Computed values

At the r²SCAN level, Cu2Au2Sb (space group #127) shows an electrons per atom (filled shells, Cu 3d) of 9.8, a band centre from the Fermi level (filled shells, Cu 3d) of -3.04 eV, an electrons per atom (filled shells, Au 5d) of 9.7, a band centre from the Fermi level (filled shells, Au 5d) of -4.82 eV, an electrons per atom (filled shells, Sb 5s) of 1.8 and a band centre from the Fermi level (filled shells, Sb 5s) of -9.51 eV.
At the r²SCAN level, KSbO3-type La3Ir3O11 shows an electrons per atom (filled shells, La 5d) of 1.1, a band centre from the Fermi level (filled shells, La 5d) of -3.88 eV, an electrons per atom (filled shells, La 4f) of 0.2, a band centre from the Fermi level (filled shells, La 4f) of -2.78 eV, an electrons per atom (filled shells, Ir 5d) of 6.6 and a band centre from the Fermi level (filled shells, Ir 5d) of -3.66 eV.